Compound; Space group; Theory; Result
BEu3O7P; R3m, no. 160; r2SCAN+U, with Eu²⁺ and U = 5 eV; "position of the lowest empty 4f level by r2SCAN+U 12.1 eV; position of the highest filled 4f level by r2SCAN+U 1.9 eV"
BrH2Y; P2_1/m, no. 11; r2SCAN+rVV10; "density 4.54 g/cm³; energy above competing phases 85 meV/atom; cohesive energy 3.80 eV/atom"